Simulation summary

PW6B95-D3(BJ)//ωB97X-D3(BJ) run on gas-phase protolysis YCp3 + HCOOH → Y(HCOO)Cp2 + CpH (remark: the same calculation in ωB97M-V missed its lab check on activation energies) finished: enthalpy barrier at 298 K with respect to the free reactants on the singlet potential energy surface = -26.1 kJ/mol